Calculated properties

Crystal  Theory  Remark  Result
single Pt adatom at an A step (with a square microfacet) of Ag(111)  transition-state theory on RPBE with r2SCAN+rVV10's prefactor  the same calculation in r2SCAN+rVV10 missed its lab check on barriers; the adatom is metastable, as it's lower once it enters or rearranges the surface  terrace hopping rate per path at 25 °C 4.9e+10 s⁻¹
single Ag adatom at an A step (with a square microfacet) of Ru(0001)  transition-state theory on PBEsol  the same calculation in r2SCAN+rVV10 missed its lab check on barriers; only a scale, as the barrier is under 3 kT  terrace hopping rate per path at 100 °C 9.4e+10 s⁻¹; terrace hopping rate per path at 250 °C 1.9e+11 s⁻¹; terrace hopping rate per path at 400 °C 2.9e+11 s⁻¹
stepped Nb(110) surface with a single Bi adatom at a close-packed step  transition-state theory on RPBE with PBEsol's prefactor  the same calculation in r2SCAN+rVV10 missed its lab check on barriers; the slab's magnetism may be an artefact  terrace hopping rate per path at 25 °C 1.3e+08 s⁻¹; terrace hopping rate per path at 100 °C 8.2e+08 s⁻¹; terrace hopping rate per path at 250 °C 6.6e+09 s⁻¹; terrace hopping rate per path at 400 °C 2.1e+10 s⁻¹
stepped V(110) surface with a single Pt adatom at a close-packed step  transition-state theory on r2SCAN+rVV10 with PBEsol's prefactor  this method missed its lab check on barriers  terrace hopping rate per path at 25 °C 1700 s⁻¹; terrace hopping rate per path at 100 °C 100000 s⁻¹; terrace hopping rate per path at 250 °C 1.1e+07 s⁻¹; terrace hopping rate per path at 400 °C 1.5e+08 s⁻¹
single Ti adatom at an A step (with a square microfacet) of Cu(111)  transition-state theory on r2SCAN+rVV10  this method missed its lab check on barriers; the adatom is metastable, as it's lower once it enters or rearranges the surface; only a scale, as the barrier is under 3 kT  terrace hopping rate per path at 25 °C 2.4e+11 s⁻¹; terrace hopping rate per path at 100 °C 3.4e+11 s⁻¹; terrace hopping rate per path at 250 °C 5.1e+11 s⁻¹; terrace hopping rate per path at 400 °C 6.4e+11 s⁻¹
adsorbed Ru monomer at a type-B step (triangular microfacet) on Os(0001)  transition-state theory on RPBE with r2SCAN+rVV10's prefactor  the same calculation in r2SCAN+rVV10 missed its lab check on barriers; functionals disagree on its spin  terrace hopping rate per path at 25 °C 140 s⁻¹; terrace hopping rate per path at 100 °C 16000 s⁻¹; terrace hopping rate per path at 250 °C 3.9e+06 s⁻¹; terrace hopping rate per path at 400 °C 8.1e+07 s⁻¹
stepped Rh(100) surface with a single Pt adatom at a close-packed step  transition-state theory on r2SCAN+rVV10 with PBEsol's prefactor  this method missed its lab check on barriers; the program warned about an electronic state; the slab's magnetism may be an artefact  terrace hopping rate per path at 25 °C 4.6e-06 s⁻¹; terrace hopping rate per path at 100 °C 0.016 s⁻¹; terrace hopping rate per path at 250 °C 180 s⁻¹; terrace hopping rate per path at 400 °C 32000 s⁻¹
adsorbed Ta monomer at a type-B step (triangular microfacet) on Zn(0001)  transition-state theory on RPBE  the same calculation in r2SCAN+rVV10 missed its lab check on barriers; the prefactor is assumed, and may be tenfold off  terrace hopping rate per path at 25 °C 2.6e-08 s⁻¹; terrace hopping rate per path at 100 °C 0.00040 s⁻¹; terrace hopping rate per path at 250 °C 26 s⁻¹; terrace hopping rate per path at 400 °C 13000 s⁻¹
stepped Ir(100) surface with a single Mg adatom at a close-packed step  transition-state theory on r2SCAN+rVV10  this method missed its lab check on barriers  terrace hopping rate per path at 25 °C 44 s⁻¹; terrace hopping rate per path at 100 °C 7300 s⁻¹; terrace hopping rate per path at 250 °C 2.5e+06 s⁻¹; terrace hopping rate per path at 400 °C 6.5e+07 s⁻¹
a single Ru adatom at a B step (with a triangular microfacet) of Au(111)  transition-state theory on r2SCAN+rVV10  this method missed its lab check on barriers; the adatom is metastable, as it's lower once it enters or rearranges the surface  terrace hopping rate per path at 25 °C 2.8e+10 s⁻¹; terrace hopping rate per path at 100 °C 6.8e+10 s⁻¹